First-principles data

PBEsol gives ordered TlCl₀.₅Br₀.₅ (R3̄m, no. 166) a mean atomic volume of 33.2 Å3/atom.
PBE predicts that phosphorus substituting for tellurium in MnNiSeTe (P3m1, no. 156) (11.1% P) has a unit-cell parameter a of 3.847 Å, a c-axis length of 5.740 Å, an average distance from the dopant site to its 6 nearest neighbors of 2.271 Å and an atomic volume change ΔΩ/Ω0 of -2.421 %.
vdW-DF-C09 predicts that SnGeSeTe (112̄0) (R3m, no. 160) (10.6 Å film) has a VBM depth below vacuum of 4.72 eV.
TPSS gives gold substituting for magnesium (site 1 of 2) in Li₃Mg₃Ag₂ (Amm2, no. 38) (8.33% Au) an electronic density of states near the Fermi level (within about 0.4 eV) of 0.349 states/eV per atom.